Formula & Symmetry & System & Theory & Remark & Result \\
\hline
antiperovskite Sr3SnO & Pm-3m & electrons & r2SCAN + SOC & The undoped crystal's own electrons and holes change the coefficient by 10 μV/K or more up to 10¹⁹ per cm³ at 300 K, up to 10¹⁹ at 600 K and up to 10²⁰ at 900 K, and the second set's often at heavier doping and lower temperature too. Those values, of which some even have their sign reversed, hang on the gap, and on giving electrons and holes the same relaxation time. r2SCAN usually makes a gap too narrow. HSE06 gives these bands no gap & thermoelectric power (TEP) at room temperature with doping of 1e+18 per cubic centimetre -66 μV/K; thermoelectric power (TEP) at room temperature with doping of 1e+19 per cubic centimetre -119 μV/K; thermoelectric power (TEP) at room temperature with doping of 1e+20 per cubic centimetre -51 μV/K \\
Ag5BiF8 & I-4m2 & holes & r2SCAN + SOC & The holes are so heavy that they may hop rather than move in bands, which the calculation assumes & thermoelectric power (TEP) at room temperature with doping of 1e+18 per cubic centimetre 787 μV/K; thermoelectric power (TEP) at room temperature with doping of 1e+19 per cubic centimetre 588 μV/K; thermoelectric power (TEP) at room temperature with doping of 1e+20 per cubic centimetre 390 μV/K; thermoelectric power (TEP) at room temperature with doping of 1e+21 per cubic centimetre 192 μV/K \\